Simulation summary

Cu$_{3}$PAs (space group Pmm2, orthorhombic) was studied in PBE, where its ΔH$_{f}$ equals 0.08 eV atom⁻¹.
PtPdSi4 (space group R-3m) was studied in RPBE (remark: doubtful: it includes the strain energy of another functional's geometry), where its ΔH$_{f}$ equals -0.11 eV atom⁻¹.
ordered ZrGe$_{0.25}$Si$_{1.75}$ (space group C2, monoclinic) was studied in PBEsol, where its ΔH$_{f}$ equals -0.66 eV atom⁻¹.
Within PBE, Ge2Si5C5 (space group Cm) is found to have a ΔH$_{f}$ of 0.51 eV atom⁻¹.
GaAl$_{2}$As$_{2}$P (space group P3m1, trigonal) was studied in r²SCAN, where its ΔH$_{f}$ equals -0.61 eV atom⁻¹.
Within PBE+D3(BJ), ordered W$_{0.5}$Mo$_{0.5}$STe (space group P$\bar{6}$m2, hexagonal) is found to have a ΔH$_{f}$ of -0.54 eV atom⁻¹.
ordered Ba$_{0.5}$Ca$_{0.5}$NbO$_{3}$ (space group P4/mmm, tetragonal) was studied in PBEsol, where its ΔH$_{f}$ equals -2.92 eV atom⁻¹.
Within r²SCAN, Sc$_{2}$PdIn (space group F$\bar{4}$3m, cubic) is found to have a ΔH$_{f}$ of -0.49 eV atom⁻¹.
Sc$_{2}$Ni$_{5}$B$_{4}$ (space group Pbam, orthorhombic) was studied in PBE, where its ΔH$_{f}$ equals -0.36 eV atom⁻¹.
MoSeTe (space group Imm2, orthorhombic) (Imm2 configuration, 65% heteroatomic pairs) was studied in PET-MAD-S 1.6 (machine-learned potential) (remark: doubtful: it includes the strain energy of another functional's geometry), where its ΔH$_{f}$ equals -0.51 eV atom⁻¹.
Within r²SCAN, ordered Zn$_{2}$Ge$_{0.5}$Si$_{0.5}$O$_{4}$ (space group I$\bar{4}$, tetragonal) (remark: doubtful: it includes the strain energy of another functional's geometry) is found to have a ΔH$_{f}$ of -1.98 eV atom⁻¹.
Within PBE+D3(BJ)+SOC, PbSnAs2 (space group R3m) (remark: doubtful: it includes the strain energy of another functional's geometry) is found to have a ΔH$_{f}$ of 0.11 eV atom⁻¹.
Within PBEsol, ordered AlTa$_{0.5}$Nb$_{0.5}$O$_{4}$ (space group P2, monoclinic) is found to have a ΔH$_{f}$ of -2.98 eV atom⁻¹.
Within PBEsol, CaPt5 (space group P6/mmm) is found to have a ΔH$_{f}$ of -0.49 eV atom⁻¹.
LuSF (space group R$\bar{3}$m, rhombohedral) was studied in PBEsol, where its ΔH$_{f}$ equals -2.92 eV atom⁻¹.
ordered Ge$_{0.5}$Sn$_{0.5}$Se$_{0.5}$Te$_{0.5}$ (space group P4/mmm, tetragonal) was studied in PET-MAD-S 1.6 (machine-learned potential), where its ΔH$_{f}$ equals -0.17 eV atom⁻¹.
In the lab, CuSO4 (chalcocyanite, Pnma) shows a formation enthalpy of -184.36 kcal/mol, or -1.3324 eV/atom. Within MACE-MPA-0 (machine-learned potential), CuSO$_{4}$ (space group F$\bar{4}$3m, cubic) is found to have a ΔH$_{f}$ of -1.13 eV atom⁻¹.
Within PBE, Al5PAs4 (space group R3m) is found to have a ΔH$_{f}$ of -0.51 eV atom⁻¹.
Within LAK, W2Mo2S7Se (space group Pm) (remark: doubtful: it includes the strain energy of another functional's geometry) is found to have a ΔH$_{f}$ of -0.87 eV atom⁻¹.
Within revTPSS, cubic perovskite PbHfO$_{3}$ (Pmmm prior to relaxation) is found to have a ΔH$_{f}$ of -2.58 eV atom⁻¹.
Within MACE-MPA-0 (machine-learned potential), LaSc$_{2}$BO$_{6}$ (space group R32, rhombohedral) is found to have a ΔH$_{f}$ of -3.14 eV atom⁻¹.
Zr2HfSnTe8 (space group P2/m) was studied in PBE, where its ΔH$_{f}$ equals -0.65 eV atom⁻¹.
RuTaCN (space group P63mc) was studied in PBEsol, where its ΔH$_{f}$ equals -0.12 eV atom⁻¹.
Within PBEsol, IrV$_{3}$O$_{8}$ (space group C2/m, monoclinic) is found to have a ΔH$_{f}$ of -2.05 eV atom⁻¹.